DFT results

Hf(NMe2)4 adsorbed on bare NiSi(010), in the setting Pnma, whose b is the shortest axis, undissociated, 0.44 molecules/nm² by vdW-DF2 (remark: partly dissociated, with a bond stretched by over 18%; the thin slab distorts; the surface is metastable, as it has a lower form) => shortest Hf_ads–Si_surf bond distance 2.92 angstrom
HfI4 adsorbed on bare C54-TiSi2(001), coverage 0.64 per nm², intact by optB88-vdW (remark: the thin slab distorts; the surface is metastable, as it has a lower form) => shortest Hf_ads–Si_surf bond distance 2.60 angstrom
Hf(CH3)2Cp adsorbed on Si-terminated HfSi(210) (axes b < c < a) by rev-vdW-DF2 => smallest bond length between Hf of the adsorbate and Si of the surface 2.65 angstrom, shortest bond from adsorbate Hf to surface Hf 3.27 angstrom, smallest bond length between C of the adsorbate and Hf of the surface 2.44 angstrom, smallest bond length between H of the adsorbate and Hf of the surface 2.20 angstrom, largest Hf-C bond length inside the adsorbate 2.54 angstrom, largest C-C bond length inside the adsorbate 1.43 angstrom